Simulation summary

Q: What does r2SCAN give for a (100) slab of InPd7 (t ≈ 8 Å, outermost In atoms replaced with Cd)?
A: The work function is 4.93 eV.